DFT results

Crystal & Symmetry & Case & Method & Remark & Result \\
\hline
S$_3$SeTe$_2$Zn$_6$ & Pmm2 & neutral H$_{\mathrm{i}}$ defect, supercell size: 24 atoms & PBEsol & doubtful: the moment doesn't fit the electron count, so bands are partly filled on this k-mesh & calculated width of the largest electronic gap close to E$_F$ 0.399 eV; calculated energy separation between the highest filled and lowest empty states 0.000 eV \\
Ga$_2$N$_5$Sb$_2$Y & I-4m2 & - & HSE06 & - & calculated energy band gap 0.00 eV \\
lanthanum yttrium aluminum oxide La$_2$YAlO$_6$ & P2$_1$ & - & SevenNet-0 (machine-learned potential) & - & shear modulus (VRH average) 47.60 GPa; Young's modulus (Voigt–Reuss–Hill average) 123.9 GPa; max. Γ phonon freq. (computed cell) 698.3 cm^-1; E$_{mix}$ (ref. La$_3$AlO$_6$ and Y$_3$AlO$_6$, both Cmc21) 2.731 meV/atom; Hill-averaged Poisson ratio 0.301; polycrystalline P-wave velocity 5.601 km/s \\
AlHfN2F & P-6m2 & (11-20) surface, 11.6 Å film & PBE0@PBE & - & calculated lowest direct band-gap energy E$_{dir}$ 2.447 eV \\
S$_4$Se$_2$W$_3$ & Cm & 2D sheet, 2 monolayers & PBE+D3(BJ) & - & mean nearest-neighbor separation 2.435 Å; separation of the outermost nuclei along the surface normal 9.493 Å; average interlayer spacing 6.179 Å \\
copper indium telluride CuInTe$_2$ & P-4m2 & 2D sheet, 5 monolayers & PET-OMat-S+D3(BJ) (machine-learned potential) & - & cleaving energy 0.52 J/m^2 \\
beta-NaS(11-20) surface & - & film 11.1 angstroms in thickness & HSE06 & - & E$_{vac}$ − E$_{VBM}$ 4.74 eV \\
barium hydride BaH$_2$ & Pnma & Sc$_{\mathrm{Ba}}$ defect, 1/8 substitution & HSE06 & doubtful & total magnetization of the cell 1 μB \\
Br$_3$Cl$_3$Ti$_2$ & Cm & - & optB88-vdW & - & magnetization M 0.25 μB per atom \\
C$_2$SiW(11-20) surface & P6$_3$mc & film 7.7 angstroms in thickness & PW91 & - & density of states N(E) averaged over approximately E$_F$ ± 0.2 eV 0.297 states/eV per atom \\
HfZrPdPtSi2 & Pmc21 & (010) surface, 15.1 Å film & PBEsol & - & mean nearest-neighbor separation 2.545 Å; slab thickness d between the centres of the outermost atoms 13.71 Å; smallest interatomic separation 2.414 Å \\
titanium tantalum carbide TiTaC$_2$ & P4/mmm & Zr$_{\mathrm{Ta}}$ defect, 1/8 substitution & PET-OMAD-S (machine-learned potential) & - & energy of substitution -0.13 eV \\
Cd3SSe2 & Immm & (001) surface, 5.9 Å film & LDA & doubtful: it includes the strain energy of another functional's geometry & surface energy γ 0.73 J/m^2 \\
GeSi(11-20) surface & R3m & H-terminated 6.0 Å slab & PBE & - & E$_{vac}$ − E$_{VBM}$ 4.75 eV \\
GeSi$_2$ & C2/m & B$_{\mathrm{Si}}$ defect (site 3 of 4), 1/16 substitution & PBEsol & - & unit cell dimension a 20.04 Å; cell parameter along the b axis 3.842 Å; c lattice constant 6.663 Å; average of the 4 shortest interatomic distances from the doping site 2.094 Å; volume change per atom -3.825 % \\
titanium nickel silicide TiNiSi$_2$ & Pmmn & (100)-oriented surface, film 9.6 angstroms in thickness & PBEsol & - & work function Φ 4.61 eV \\